{"compound": "sodium sulfate-V", "observed": "formation enthalpy -1387 kJ/mol (thenardite)", "method": "DFT (PBE)", "ΔEf [eV atom⁻¹]": -1.80}